Computed values

Compound & System & Theory & Remark & Result \\
\hline
H-terminated Si(111) (one H per surface Si atom) & band of the Si-H stretch of SiH bonded to three Si (3 modes per cell) at the reacting site after the step Si-H* + MoO2Cl2 → Si-MoO2Cl* + HCl, 1.2 nm² surface cell & r²SCAN+rVV10 & the product may have lower forms & lowest harmonic normal-mode frequency within the band 2165 cm⁻¹; harmonic wave number of the uppermost mode in the band 2174 cm⁻¹ \\
amorphous SiO$_2$ with 4.1 OH/nm² & band of the rock of CH3 bonded to Si (mixed with the antisymmetric Si-C stretch of CH3 bonded to Si; the 3rd highest in wavenumber of 3 such; 3 modes per cell) at the reacting site after the step O-H* + SiMe3(OEt) → O-SiMe3* + EtOH, 1.5 nm² surface cell & r²SCAN+rVV10 & such values missed their lab check in r2SCAN+rVV10; one small patch, and a learned potential made the glass; the product may have lower forms & lowest harmonic normal-mode frequency within the band 673 cm⁻¹; harmonic wave number of the uppermost mode in the band 697 cm⁻¹ \\
β-phase Si$_3$N$_4$ (0001) surface with areal densities of 6.0 NH$_2$/nm² and 6.0 NH/nm² & band of the scissor of NH2 bonded to Si (2 modes per cell) at the reacting site before the step N-H* + SiH3(NiPr2) → N-SiH3* + HNiPr2, 1.5 nm² surface cell & r²SCAN+rVV10 & such values missed their lab check in r2SCAN+rVV10 & lowest harmonic normal-mode frequency within the band 1523 cm⁻¹; harmonic wave number of the uppermost mode in the band 1531 cm⁻¹; band position in the harmonic approximation with the electric vector perpendicular to the surface 1531 cm⁻¹; harmonic vibrational wavenumber for polarisation in the surface plane 1525 cm⁻¹ \\